DFT results

crystal & system & method & minimum adsorbate–surface H–Ir distance [angstrom] \\
\hline
EtCp-covered Ir(111) surface (2.5 ligands/nm²) with one H adatom added & lateral cell area: 1.61 nm² & rev-vdW-DF2 & 1.60 \\